When a Pb substitutional on Y in scheelite-type yttrium orthovanadate (1 in 8) is calculated with AM05 (remark: doubtful: it includes the strain energy of another functional's geometry), the substitution energy is 7.7 eV.